Computed values

gas-phase reaction Sc(vinyl)3 → Sc(vinyl)2 + vinyl by ωB97M-V//PBE0-D3(BJ) (remark: not checked against measurements) => bond dissociation enthalpy at 298 K 352.5 kJ/mol, Gibbs energy of reaction at 298 K and 1 bar 302 kJ/mol, Gibbs energy of reaction at 500 K and 1 bar 267 kJ/mol, Gibbs energy of reaction at 700 K and 1 bar 232 kJ/mol
V/N co-substituted polar orthorhombic Hf0.5Zr0.5O2, V at 6.25% of the cation sublattice and N at 3.12% of the anion sublattice, stress-free, one quasi-random Hf15Zr15V2O62N2 cell, uniform polarization reversal with the polar and spacer layers swapping roles by DFT-PBEsol (remark: not checked against measurements) => energy of the reversed state relative to the start, with the dopants left in place 15.0 meV per formula unit, spontaneous polarization (half the charge switched along c) 48.1 μC/cm²
amorphous HfO2 film surface with an areal OH density of 6.7/nm², aniline adsorbed, 1.19 nm² cell by transition-state theory on optB88-vdW//r2SCAN+rVV10 (remark: not checked against measurements; one patch of a glass that a learned potential made) => Arrhenius activation energy of molecular desorption (250 °C) 1.30 eV, log10 of the rate constant of molecular desorption in s⁻¹ (150 °C) 2.8, log10 of the rate constant of molecular desorption in s⁻¹ (250 °C) 5.8, log10 of the rate constant of molecular desorption in s⁻¹ (350 °C) 7.8, log10 of the rate constant of molecular desorption in s⁻¹ (450 °C) 9.2
Ir atom inserted into amorphous SiO2, charge 0, mean over cells' lowest sites by HSE06 on r2SCAN geometries (remark: not checked against measurements; a learned potential made the glass) => solution energy (against a free Ir atom) -1.80 eV
a-InGaZnO4 (cooling rate 270 K/ps), O atom (bonded to 2 In and 1 Zn; to 2 In and 2 Zn without the defect; 2.90 Å from the defect) at an O vacancy (charge +2; the missing O was bonded to 1 In, 1 Ga and 1 Zn; nearest metals Zn at 1.7 Å, In at 2.1 Å, Ga at 2.9 Å, Zn at 3.2 Å and Zn at 3.5 Å) by LAK on r2SCAN geometries (remark: such values missed their lab check; a learned potential made the glass; includes a lasting rearrangement of the glass) => quadrupole coupling C_Q of ¹⁷O 4.87 MHz
conversion of adsorbed RuCl2(CO)3 and adsorbed AlH3 into adsorbed RuCl(CO)3 and adsorbed AlH3Cl on Al-terminated RuAl(100) by optB88-vdW//rev-vdW-DF2 (remark: the same calculation in rev-vdW-DF2 missed its lab check; no saddle, as the path falls straight to the products) => energy of the proposed path's top above the separately adsorbed reactants 0.27 eV
H-terminated Si(001)-(2×1), reaction SiCl2(g) + H* → SiHCl2* (insertion in a surface bond) at a surface Ge atom next to Si, 2.36 nm² cell by HSE06-D3(BJ)//r2SCAN+rVV10 (remark: not checked against measurements) => adsorption energy before reaction (negative if bound) -0.78 eV, reaction energy (from the separated reactants to the product) -2.30 eV
Al,Ta:Hf0.5Zr0.5O2, orthorhombic Pbcn, 6.25% Al + 6.25% Ta on cation sites, stress-free, one quasi-random Hf14Zr14Al2Ta2O64 cell by HSE06 on r2SCAN+rVV10 geometries (remark: not checked against measurements) => highest filled level relative to the polar Pca21 phase's (aligned at the anions) -0.30 eV, lowest empty level relative to the polar Pca21 phase's (aligned at the anions) 0.03 eV
amorphous In-Zn-O with In:Zn = 1:3, O atom (bonded to 4 Zn; to 3 Zn without the defect; 2.55 Å from the defect) at an O vacancy holding one H (charge -1; as H on metal; the missing O was bonded to 1 In and 3 Zn; nearest metals Zn at 1.5 Å, Zn at 1.8 Å, In at 2.0 Å, Zn at 2.5 Å and Zn at 3.1 Å) by HSE06 on r2SCAN geometries (remark: such values missed their lab check; a learned potential made the glass; it may ionize in a larger cell; metals trap two of the electrons, and in HSE06 such forms are almost never as stable as charge +1) => quadrupole coupling C_Q of ¹⁷O 4.07 MHz
clean (0001) surface of cobalt, reaction Ru(tmm)(CO)3 → C7H5O3Ru* + H* (by C-H scission; Ru(tmm)(CO)3 = tricarbonyl(trimethylenemethane)ruthenium), 0.84 nm² cell, gas at 10 Pa by transition-state theory on r2SCAN+rVV10 (remark: this method missed its lab check on sticking probabilities; with estimated vibrations) => log10 of the reverse rate constant in s⁻¹ (250 °C) 9.6, log10 of the reaction probability per collision (250 °C) 0.0
NbN (space group P-6m2), Cu on Nb's site by DFT-r2SCAN => Bader charge of Cu 0.49 e, magnetic moment of Cu 0.0 μB, relaxation volume -2.2 Å³, shortest Cu-N distance 2.33 Å, shortest Cu-Nb distance 2.79 Å
gaseous VO(OH)⁺, doublet, cation of: hydroxooxovanadium by ωB97X-D3(BJ) => harmonic wavenumber (mode 1 of 6 in ascending order) 246 cm-1, harmonic wavenumber (mode 2 of 6 in ascending order) 440 cm-1, harmonic wavenumber (mode 3 of 6 in ascending order) 617 cm-1, harmonic wavenumber (mode 4 of 6 in ascending order) 871 cm-1, harmonic wavenumber (mode 5 of 6 in ascending order) 1213 cm-1, harmonic wavenumber (mode 6 of 6 in ascending order) 3829 cm-1
S substituting for Mo at the coincidence interface of tetragonal MoSi2(110) with Ta-terminated WC-type TaN(0001), one solute atom per 0.71 nm², matched at 4:9 surface cells, rotated by 0.1°, TaN strained by 2.8% and 2.5% by RPBE (remark: the same calculation in r2SCAN missed its lab check; an idealized interface, with no sites tried inside the TaN; the conductor would break within itself first) => Rice-Wang change in the work of separation per solute atom (negative if embrittling) (solute on the MoSi2 fracture surface) -2.96 eV
cluster of 6 Cu atoms on Si(100)-(2×1) whose dimers each bear one OH group and one H atom, with the OH groups confined to one side of the row, unreacted with the surface by DFT-PBEsol (remark: the same calculation in r2SCAN+rVV10 missed its lab check; an atom lies within the surface; rests on an intact structure that is metastable against reacting with the surface; the flat form isn't level) => energy of the heaped or upright form less the flat-lying form 0.03 eV
Ta substituting for one Al atom at a depth of 2.2 Å in Al/Ir-terminated IrAl(110) by RPBE on rescaled rev-vdW-DF2 geometries (remark: the same calculation in rev-vdW-DF2 missed its lab check on pure metals) => substitution energy (Ta taken from solid Ta, Al returned to solid Al) 0.59 eV, segregation energy (from the like site 4.4 Å deep, negative if this site is favored) -0.63 eV
amorphous In-Ga-Zn oxide (In:Ga:Zn = 1:3:6), Ga atom (bonded to 4 O; 3.40 Å from the defect) at interstitial H (charge +1; as a hydroxyl; nearest metals Zn at 2.5 Å, Zn at 2.5 Å, Zn at 2.5 Å, In at 2.6 Å and Zn at 3.1 Å) by DFT-r2SCAN (remark: such values missed their lab check; a learned potential made the glass) => quadrupole coupling C_Q of ⁷¹Ga -16.2 MHz, field-gradient asymmetry η 0.21